DFT results

PBEsol predicts that SrSnN2O8 (C2/m) has a formation enthalpy of -0.9 eV/atom.
HSE12 gives A15 Ta3Au (remark: without LO-TO splitting) a highest-frequency Γ mode without LO–TO splitting of 265 cm⁻¹.
r2SCAN predicts that monoclinic Ca4LaB3O10 (Cm) (under 10 GPa) (remark: without LO-TO splitting) has a highest-frequency Γ mode without LO–TO splitting of 1390 cm⁻¹.
HSE06 predicts that cubic TaRhSn (F-43m) ((001) in-plane biaxial strain of +4.5%, no out-of-plane cell relaxation) has a calculated band gap of 1.3 eV.
LDA gives cubic Ru3Ga (Fm-3m) (in the Fe3Ga lattice) (remark: without LO-TO splitting) a highest-frequency Γ mode without LO–TO splitting of 341 cm⁻¹.
LAK predicts that In3Al2PAs4 (R3m) has a calculated band gap of 1.4 eV.
PBEsol gives tetragonal BaSrCa2P2O (I4mm) (uniaxial [001] strain of -1%) an energy difference ΔE with respect to the unstrained lattice of 0.677 meV/atom and a uniaxial stress σ (positive in tension) of -0.925 GPa.
rev-vdW-DF2 gives MgAl2S4 (R-3m) (remark: doubtful: two programs disagree under rev-vdW-DF2) a c-axis phonon thermal conductivity κ_ph at T = 300 K of 2.051 W/(m K).
PET-OMat-S (machine-learned potential) predicts that Ti2NiAl3 (R-3m) has an incompressibility of 127 GPa.
r2SCAN gives monoclinic CdZn3Hg2S5Se (Cm) a m_e* of 0.12 m₀.
r2SCAN gives tetragonal Fr2WOCl5 (I4mm) (under 2 GPa) a cell length a of 6.942 Å, a length of lattice vector c of 10.42 Å, a calculated density of 5.441 g/cm3, an average distance from each atom to its closest neighbor of 2.497 Å, a shortest Fr–neighbor distance in the first coordination shell of 3.481 Å and a first-shell Fr bond distance (max.) of 3.583 Å.
HSE06 predicts that cubic ordered Mg0.25Zn0.75Se (P-43m) has an incompressibility of 59 GPa.
PET-OMat-S (machine-learned potential) predicts that zincblende beryllium selenide (applied [001]–[110] shear of +4.5%) has an energy difference ΔE with respect to the unstrained lattice of 7.226 meV/atom and a stress in shear of 2.989 GPa.
AM05 predicts that rhombohedral ordered Mg0.25Zn0.75Te (R3m) (remark: without LO-TO splitting) has a highest-frequency Γ mode without LO–TO splitting of 281 cm⁻¹.
PBEsol predicts that orthorhombic AgSbS (Pmn2_1) has an incompressibility of 66 GPa.
optB88-vdW predicts that orthorhombic W3Pt6Co2Cu (Cmmm) has an electronic density of states near the Fermi level (within about 0.4 eV) of 0.955 states/eV per atom, a spin polarisation near the Fermi level of -44.72 % and a highest spin magnetic moment among all atomic sites of 1.812 μB.